Simulation summary

Cu2HgSnS4 (copper mercury tin sulfide) (Pmn2_1) by r2SCAN => electrons per atom (filled shells, Cu 3d) 9.7, band centre from the Fermi level (filled shells, Cu 3d) -1.91 eV, electrons per atom (filled shells, Hg 5d) 10, band centre from the Fermi level (filled shells, Hg 5d) -7.39 eV, electrons per atom (filled shells, Sn 5s) 1.2, band centre from the Fermi level (filled shells, Sn 5s) -9.18 eV
C8H10F3N3O3 (P-1) by r2SCAN+rVV10 => electrons per atom (filled shells, N 2p) 3.9, band centre from the valence band top (filled shells, N 2p) -5.18 eV, electrons per atom (filled shells, F 2p) 5.1, band centre from the valence band top (filled shells, F 2p) -5.83 eV
LaPd3Zn2 intermetallic (P6/mmm) by r2SCAN => electrons per atom (filled shells, La 5d) 2.1, band centre from the Fermi level (filled shells, La 5d) -2.86 eV, electrons per atom (filled shells, La 4f) 0.2, band centre from the Fermi level (filled shells, La 4f) -2.09 eV, electrons per atom (filled shells, Pd 4d) 9.4, band centre from the Fermi level (filled shells, Pd 4d) -3.24 eV
Pd2GaBi intermetallic (Pmmn) by r2SCAN => electrons per atom (filled shells, Pd 4d) 9.3, band centre from the Fermi level (filled shells, Pd 4d) -3.39 eV, electrons per atom (filled shells, Ga 4s) 1.3, band centre from the Fermi level (filled shells, Ga 4s) -6.77 eV, electrons per atom (filled shells, Ga 4p) 1.9, band centre from the Fermi level (filled shells, Ga 4p) -3.49 eV
LaRhZnSi2 (lanthanum rhodium zinc silicide) (I-4m2) by r2SCAN => electrons per atom (filled shells, La 5d) 2.4, band centre from the Fermi level (filled shells, La 5d) -2.67 eV, electrons per atom (filled shells, La 4f) 0.2, band centre from the Fermi level (filled shells, La 4f) -1.95 eV, electrons per atom (filled shells, Rh 4d) 8.5, band centre from the Fermi level (filled shells, Rh 4d) -2.55 eV
chalcopyrite CuAlS2 by r2SCAN => electrons per atom (filled shells, Cu 3d) 9.8, band centre from the valence band top (filled shells, Cu 3d) -1.54 eV, electrons per atom (filled shells, Al 3p) 1.6, electrons per atom (filled shells, S 3p) 4.8, band centre from the valence band top (filled shells, S 3p) -4.24 eV
MgO (magnesium oxide) (P6_3mc) by r2SCAN => electrons per atom (filled shells, O 2p) 5.5, band centre from the valence band top (filled shells, O 2p) -1.11 eV
RuPd4Pt15 intermetallic (P4/mmm) by r2SCAN => electrons per atom (filled shells, Ru 4d) 7.0, band centre from the Fermi level (filled shells, Ru 4d) -3.21 eV, electrons per atom (filled shells, Pd 4d) 9.2, band centre from the Fermi level (filled shells, Pd 4d) -2.84 eV, electrons per atom (filled shells, Pt 5d) 8.9, band centre from the Fermi level (filled shells, Pt 5d) -3.39 eV
Tl2(HF2)F (Immm) by r2SCAN+rVV10 => electrons per atom (filled shells, F 2p) 5.6, band centre from the valence band top (filled shells, F 2p) -3.46 eV
YAsO3 (R-3) by r2SCAN+rVV10 => electrons per atom (filled shells, O 2p) 4.9, band centre from the valence band top (filled shells, O 2p) -2.26 eV
CoC4O4·4H2O (C2/c) by r2SCAN+U+rVV10 => electrons per atom (filled shells, O 2p) 4.9, band centre from the valence band top (filled shells, O 2p) -4.98 eV
Tm5Tl3 (P63/mcm) by r2SCAN => electrons per atom (filled shells, Tm 5d) 1.9, band centre from the Fermi level (filled shells, Tm 5d) -1.46 eV, electrons per atom (filled shells, Tl 6s) 1.3, band centre from the Fermi level (filled shells, Tl 6s) -6.86 eV, electrons per atom (filled shells, Tl 6p) 2.6, band centre from the Fermi level (filled shells, Tl 6p) -1.52 eV
C16H10BrF3N2O (P-1) by r2SCAN+rVV10 => electrons per atom (filled shells, N 2p) 3.5, band centre from the valence band top (filled shells, N 2p) -3.18 eV, electrons per atom (filled shells, Br 4p) 5.0, band centre from the valence band top (filled shells, Br 4p) -1.91 eV, electrons per atom (filled shells, F 2p) 5.2, band centre from the valence band top (filled shells, F 2p) -5.95 eV
CaMgSn intermetallic (P-62m) by r2SCAN => electrons per atom (filled shells, Sn 5s) 1.7, band centre from the Fermi level (filled shells, Sn 5s) -7.56 eV, electrons per atom (filled shells, Sn 5p) 4.5, band centre from the Fermi level (filled shells, Sn 5p) -2.08 eV
RbPu3O9 (rubidium plutonium oxide) (P-1) by r2SCAN+U => electrons per atom (filled shells, Rb 4p) 6.0, band centre from the Fermi level (filled shells, Rb 4p) -10.91 eV, electrons per atom (filled shells, Pu 6d) 1.5, band centre from the Fermi level (filled shells, Pu 6d) -4.24 eV, electrons per atom (filled shells, Pu 5f) 4.7, band centre from the Fermi level (filled shells, Pu 5f) -2.47 eV
C41H35FeNP2 (P1) by r2SCAN+rVV10 => electrons per atom (filled shells, C 2p) 2.9, band centre from the valence band top (filled shells, C 2p) -5.57 eV, electrons per atom (filled shells, P 3p) 2.6, band centre from the valence band top (filled shells, P 3p) -4.88 eV
SbAs2Se6 (C2/c) by r2SCAN+rVV10 => electrons per atom (filled shells, Se 4p) 4.3, band centre from the Fermi level (filled shells, Se 4p) -3.02 eV
ScHf2InN (scandium hafnium indium nitride) (P4/mmm) by r2SCAN => electrons per atom (filled shells, Sc 3d) 1.8, band centre from the Fermi level (filled shells, Sc 3d) -2.36 eV, electrons per atom (filled shells, Hf 5d) 2.9, band centre from the Fermi level (filled shells, Hf 5d) -2.69 eV, electrons per atom (filled shells, In 5s) 1.1, band centre from the Fermi level (filled shells, In 5s) -6.97 eV
Cs4La3CeS8 (cesium lanthanum cerium sulfide) (R-3m) by r2SCAN+rVV10 => electrons per atom (filled shells, Ce 4f) 1.2, band centre from the valence band top (filled shells, Ce 4f) -0.27 eV, electrons per atom (filled shells, S 3p) 4.9, band centre from the valence band top (filled shells, S 3p) -2.88 eV
Ag3ThI2Br6 (C2/m) by r2SCAN+rVV10 => electrons per atom (filled shells, Ag 4d) 9.8, band centre from the Fermi level (filled shells, Ag 4d) -3.03 eV, electrons per atom (filled shells, Th 6d) 2.1, electrons per atom (filled shells, Th 5f) 0.6, band centre from the Fermi level (filled shells, Th 5f) -1.97 eV, electrons per atom (filled shells, I 5p) 5.3
La2Y3Ag3 intermetallic (Immm) by r2SCAN => electrons per atom (filled shells, La 5d) 2.5, band centre from the Fermi level (filled shells, La 5d) -1.03 eV, electrons per atom (filled shells, La 4f) 0.1, band centre from the Fermi level (filled shells, La 4f) -0.69 eV, electrons per atom (filled shells, Y 4d) 2.0, band centre from the Fermi level (filled shells, Y 4d) -1.67 eV
C20H16N2O8 (P-1) by r2SCAN+rVV10 => electrons per atom (filled shells, N 2p) 3.5, band centre from the valence band top (filled shells, N 2p) -4.27 eV
Rb2PtTe2 (rubidium platinum telluride) (Immm) by r2SCAN+rVV10 => electrons per atom (filled shells, Te 5p) 4.7, band centre from the valence band top (filled shells, Te 5p) -2.18 eV
Y3Ir2Sn4 intermetallic (C2/m) by r2SCAN => electrons per atom (filled shells, Sn 5p) 2.8, band centre from the Fermi level (filled shells, Sn 5p) -3.04 eV